BiCuLi2S4 (#121) was studied in HSE (remark: doubtful: the cell and its end members may not have kept one structure), where its energy of mixing from Cu3BiS4 and Li3BiS4 in the I-42m structure equals 6.763 meV/atom.